compound  space group  case  method  remark  result
Ta-site Ti in amorphous TaC  -  arithmetic mean over sites  PBEsol on r²SCAN geometries  not checked against measurements; a learned potential made the glass; sites were chosen for an easy hop of the host's atom  impurity–vacancy binding energy with a neighboring V_Ta (positive values mean attraction) -0.09 eV; Em into a neighbouring V_Ta 0.96 eV; activation energy of the vacancy hop relative to that of Ta itself (difference in barriers minus vacancy binding) -0.44 eV
SiOCH, modeled as methylated amorphous SiO2 with 2.8 Si-CH3 and 1.4 OH per nm²  -  reaction OH* + nPrCOOH → C4H7O2* + H2O (nPrCOOH = butanoic acid), 1.45 nm² of surface per supercell  ωB97M-V//r²SCAN+rVV10 with a CCSD(T) cluster correction  not checked against measurements; one patch of a glass that a learned potential made; the slab may have a lower form  ΔE, separated reactants → adsorbed products -0.51 eV; overall reaction energy, separated reactants to separated products -0.15 eV; ΔE_des (gaseous product) 0.36 eV
bare a-InGaZnO4  -  C atom (in CH3; bonded to 3 H, and to Ga of the surface) of reacted GaMe3 (split into C2H6Ga (on O) and CH3 (on Ga)), surface concentration Γ = 0.86 nm⁻²  HSE06 ΔSCF on r²SCAN+rVV10 geometries  not checked against measurements; one small patch, and a learned potential made the glass; other products may be lower  C 1s core-electron binding energy shift (ΔCEBE) from C attached to 3 H and one Ga in gaseous Me3Ga -0.49 eV
O3≡Si• dangling bond near the SiO2/Si0.5Ge0.5(001) interface, with the Si0.5Ge0.5 pseudomorphically strained to Si  -  3.6 Å into the amorphous SiO2 from interface 2, total charge 0, reaction: Si• + H2O → Si-OH + H  r²SCAN + transition-state theory with a kT/h prefactor  one path at one site in one model; an end point may not be fully relaxed; the path dips below its start; not checked against measurements  base-10 logarithm of the zero-point-corrected forward rate in s⁻¹ at 125 °C 10.7; base-10 logarithm of the zero-point-corrected forward rate in s⁻¹ at 400 °C 11.8
the gas-phase protolysis TaF5 + CH3CH(CH3)OH → Ta(CH3CH(CH3)O)F4 + HF  -  -  CCSD(T)//ωB97X-D3(BJ)  the same calculation in ωB97M-V missed its lab check on transition metals' reaction enthalpies  ΔH_rxn at 298 K -7.6 kJ/mol
gaseous Ti(OMe)4(NCMe)  -  NCMe: acetonitrile  PBE0-D3(BJ)  -  shortest Ti-O bond in the coordination sphere of the central atom 1.766 Å; longest Ti-O bond length, centre to ligand 1.813 Å; r(Ti-N) between the central atom and the ligand 4.017 Å; IAO atomic charge at the Ti center 1.50 e; net atomic charge of the central titanium atom by Bader partitioning 2.32 e
monoclinic Ga2O3  -  V_Ga defect, charge -2, spin 1/2, on the Ga site with 4 O at a mean 1.84 Å, about Cs symmetry, nucleus: Ga with 4 O at 1.82 to 1.87 Å, 3.26 Å from the atom with the most spin, mean of 2 alike  PBEsol on HSE06 geometries  the state is in doubt  ⁶⁹Ga quadrupole coupling constant 14.9 MHz; Voronoi spin population of the atom -0.001 electrons
PH* → H* + P* on Mo(110)  -  -  harmonic transition-state theory on r²SCAN+rVV10//rev-vdW-DF2  the same calculation in rev-vdW-DF2 missed its lab check on barriers  decadic logarithm of the forward rate coefficient in s⁻¹ at 200 °C 11.3; decadic logarithm of the forward rate coefficient in s⁻¹ at 300 °C 11.6; decadic logarithm of the forward rate coefficient in s⁻¹ at 400 °C 11.8; 300 °C reverse rate constant per site at unit coverages, log10(k/s⁻¹) 4.4
the gas-phase reaction PEt → P + Et  -  -  r²SCAN-D4//PBE0-D3(BJ)  -  bond dissociation enthalpy at 298 K 249.4 kJ/mol
solid Ti(C13H21)(Me)3 (C13H21 has SMILES CC(C)(C)c1cc[c-](C(C)(C)C)c1)  -  molecular crystal, SG P21/c, 4 f.u./primitive cell, hypothetical packing modeled on the Hf analog  rev-vdW-DF2  -  density ρ 1.101 g/cm³; unique-axis lattice constant 9.574 Å
adsorbed O3 on the Si0.5Ge0.5(100)-2×1 surface with singly Cl-terminated dimers (one Cl per dimer atom)  -  molecular adsorption, coverage 0.82 nm⁻²  r²SCAN+rVV10  not checked against measurements; one random arrangement of the alloy; at best metastable, as a reacted form is lower in r2SCAN+rVV10; a bond of the surface opens  adsorbate binding energy Eb (more negative = stronger binding) -1.52 eV
Ta-substituted anatase TiO2 with 4 of the Ti atoms replaced and 1 removed in every 12 formula units  -  relaxed to zero stress, lowest-energy configuration sampled, SG P1, axes as in ideal anatase, a ≤ b  DFT-LDA  the same calculation in PBEsol on the r2SCAN+rVV10 structure missed its lab check  optical relative permittivity parallel to a 6.09; high-frequency dielectric constant along b 6.03; ε∞ along c 5.57
Al3Ru2  I4/mmm  Os2Al3-type phase, stretched in the [100] direction under uniaxial stress conditions  r2SCAN meta-GGA  -  Young's modulus E in the linear elastic regime 280 GPa
amorphous oxide with a metal composition of In:Ga:Zn = 2:3:1  -  In atom (bonded to 5 O and 1 H; to 6 O without the defect; 1.86 Å from the defect) at an O vacancy holding one H (charge -1; as H on metal; the missing O was bonded to 2 In and 1 Ga; nearest metals Ga at 1.8 Å, In at 2.2 Å, In at 2.2 Å, Ga at 3.4 Å and In at 3.5 Å)  LAK on r²SCAN geometries  such values missed their lab check, which had only other elements; a learned potential made the glass; it may ionize in a larger cell; metals trap two of the electrons, and in HSE06 such forms are almost never as stable as charge +1; includes a lasting rearrangement of the glass  quadrupole coupling constant C_Q of ¹¹⁵In -202 MHz
gas-phase dissociation TaCl4(NEt2) → TaCl3(NEt2) + Cl  -  -  r²SCAN-D4//ωB97X-D3(BJ)  not checked against measurements  bond dissociation energy D_0 3.89 eV
Y-doped wurtzite AlN with Y on 16.7% of cation sites  -  uniform switching path through layered-hexagonal, (0001) film, ε_biax = +2%, one quasirandom Al40Y8N48 cell  r²SCAN+rVV10  not checked against measurements  transition-state energy for polarization switching, relative to the initial polar state 277.3 meV per formula unit; energy offset of the reversed-polarization state from the starting state, without dopant migration 3.1 meV per formula unit
wurtzite Ga0.75Sc0.25N with Al on 33.3% of the cation sites  -  stress-free, one quasi-random Ga20Al16Sc12N48 cell, single domain  r²SCAN+rVV10  -  frozen-ion piezoelectric constant e33 -0.73 C m⁻²; e33^int 2.56 C m⁻²; elastic stiffness coefficient C33, clamped-ion contribution 387 GPa
amorphous Si3N4 with 4.3 NH2 and 4.3 NH per 100 Å² of surface  -  reaction [C6H4S]H* + RuO4 → [C6H4S]ORuO2(OH)* at a full inhibitor layer of benzenethiol (bound by PhSH + NH2* → C6H5S* + NH3; 3.4 per nm²), 1.16 nm² of surface per supercell  HSE06-D3(BJ)//r²SCAN+rVV10  not checked against measurements; its edge-sharing tetrahedra may be unusually reactive; one patch of a glass that a learned potential made; the slab has a lower form  ETS − E(separated reactants) 0.37 eV; ΔE‡ (from the adsorbed state) 0.73 eV; ΔE, separated reactants → adsorbed products -2.23 eV
ZrO2:Mg (Pca2₁, 3.12% cation-site substitution, 1.56% of O sites vacant for charge balance)  -  (001) film, -3% biaxial strain, Zr31MgO63 SQS cell, single domain, axis 1 = long axis, axis 3 ∥ P (fluorite reference)  DFT (PBEsol)  not checked against measurements  C44 78 GPa; C55 90 GPa; C66 133 GPa
corundum (Al2O3)  -  V_O–C_O, charge -1, spin 1/2, about C1 symmetry, nucleus: Al with 5 O at 1.85 to 1.99 Å, 3.27 Å from the atom with the most spin  HSE06 hybrid DFT  the isotropic part lacks core polarization  a_iso(²⁷Al) 206 MHz; axial hyperfine coupling constant b of ²⁷Al with A∥ = a + 2b 12.2 MHz
interstitial H in amorphous In2O3  -  mean over sites  HISS  a learned potential made the glass; not checked against measurements  minimum activation energy for a single proton jump to another O, charge state +1 0.66 eV
neutral O atom interacting with a neutral Pd atom in vacuum  -  lowest state found, positive when the dipole vector (− to +) points toward Pd  scalar-relativistic r²SCAN  -  electric dipole moment at an internuclear distance of 1.1 Å -1.86 D; electric dipole moment at an internuclear distance of 1.2 Å -0.84 D; electric dipole moment at an internuclear distance of 1.3 Å 0.22 D; electric dipole moment at an internuclear distance of 1.4 Å 1.22 D; electric dipole moment at an internuclear distance of 1.5 Å 2.08 D; electric dipole moment at an internuclear distance of 1.6 Å 2.76 D
rhombohedral Sb2Te3  -  Ta_i defect  HSE06 hybrid DFT  -  shortest Ta–Te bond length, q = +3 2.59 Å; shortest Ta–Te bond length, q = -1 2.65 Å
Ru(Me-amd)(CO)2 adsorbed on Ru/Si-terminated CsCl-type RuSi(110)  -  Me-amd: N,N'-dimethylacetamidinate  rev-vdW-DF2  this method missed its lab check  formation energy referenced to solid Ru and gas-phase CH4, NH3, H2O and H2 6.09 eV
transition state of the gas-phase silylation WH2Cp2 + SiH4 → WH2(SiH3)Cp + CpH  -  step 1 of the 2-step singlet mechanism  ωB97X-D3(BJ)  -  magnitude of the imaginary vibrational frequency 107 cm⁻¹; length of the additional W-H bond between the two reactants 1.81 Å; Mayer bond order of the additional W–H bond between the two reactants 0.36; total Hirshfeld charge of the reactant 1 fragment 0.02 e
amorphous oxide with a metal composition of In:Ga:Zn = 3:2:1  -  Ga atom (bonded to 4 O; 3.95 Å from the defect) at interstitial H (charge -1; as a hydroxyl; nearest metals Zn at 2.5 Å, Ga at 2.5 Å, In at 2.7 Å, In at 2.8 Å and Ga at 3.0 Å)  r2SCAN meta-GGA  such values missed their lab check; a learned potential made the glass; metals trap two of the electrons, and in HSE06 such forms are almost never as stable as charge +1  nuclear quadrupole coupling constant C_Q of ⁷¹Ga -8.8 MHz; electric-field-gradient (EFG) asymmetry η 0.78
H-loss channel forming AlH2(C2H4)⁻ in DEA to gaseous AlH3(C2H4)  -  -  r²SCAN-D4//ωB97X-D3(BJ)  not checked against measurements  thermodynamic threshold (T = 0 K) 1.28 eV
gas-phase DI channel e⁻ + SeF2 → 2e⁻ + SeF⁺ + F  -  -  ωB97M-V//ωB97X-D3(BJ)  not checked against measurements  thermodynamic threshold (T = 0 K) 13.34 eV
gaseous AlMe2(GeH3)⁺  -  doublet, cation of: (germyl)dimethylaluminium  ωB97X-D3(BJ)  -  Al–C distance (center to ligand) 1.920 Å; Al–Ge distance 2.769 Å; C–Al–C angle 150 °; angle C-Al-Ge 105 °
single Mo atom adsorbed on graphene  -  -  r²SCAN+rVV10  this method missed its lab check on metal adatoms; functionals disagree on its spin  adsorption energy referenced to the isolated gas-phase atom (negative if bound) -0.296 eV
Si(100)-(2×1), with one Cl on each dimer atom  -  reaction BuSH → SBu* + H* (by S-H scission, opening one of the surface's Si-Si bonds; BuSH = butanethiol), 1.18 nm² cell  rev-vdW-DF2//r²SCAN+rVV10  r2SCAN+rVV10 missed its lab check on barriers  ΔE‡ (from the adsorbed state) 1.41 eV; ETS − E(separated reactants) 1.08 eV
HfO2:Gd (Pca2₁, 6.25% cation-site substitution, 1.56% of O sites vacant for charge balance)  -  zero pressure, single Hf30Gd2O63 SQS realization, uniform (no nucleation or domain walls) switching through the tetragonal phase  HSE06 on r²SCAN+rVV10 geometries  the tetragonal structure is distorted; 4f levels left out  calculated band gap Eg (at the transition state) 5.4 eV